{"compound": "La-In-Sn compound La6InSn2", "space_group": "#189", "system": "(10-10)-oriented surface, 22.6 Å film", "method": "DFT (PBEsol)", "surface formation energy [J/m2]": 0.99}
{"compound": "MnAu8Cu2", "space_group": "C2/m", "system": "(110) surface, 7.7 Å film", "method": "BEEF-vdW", "remark": "doubtful: it includes the strain energy of another functional's geometry", "surface formation energy [J/m2]": 1.00}